Simulation summary

Cu2CoCrO4 (space group C2/m), F substituting for O (next to 3 Co and 1 Cu), 1 in 16 by DFT-r2SCAN (remark: doubtful) => substitutional energy 1.69 eV